Simulation summary

When the conversion of surface-bound NH$_3$ to surface-bound NH$_2$ and one H adatom on Mo(321) with acac preadsorbed at an areal density of 1.8 nm⁻² (1.67 nm² cell, acac: acetylacetonate) is calculated with harmonic transition-state theory on RPBE//rev-vdW-DF2 (remark: the layer has a lower arrangement that the search missed; any barrier to entering the layer is left out), the log10 γ (reaction probability per gas-phase collision with the surface, no blocking by the layer, 300 °C) is -3.8.
When the reaction RuCl2(CO)3* → RuCl2(CO)2* + CO* on Ru(0001) precovered with 11.8 Si per nm² (1.02 nm² cell) is calculated with harmonic transition-state theory on RPBE//rev-vdW-DF2 (remark: the layer has a lower arrangement that the search missed; the barrier may be too high, as the path starts above the reactants' lowest state; the surface itself rearranges; the layer rearranges into a lower form than its reference; may be too fast, as any rise to the separated fragments isn't counted), the common logarithm of the reaction probability per molecule striking the surface from the gas at 300 °C is 0.0.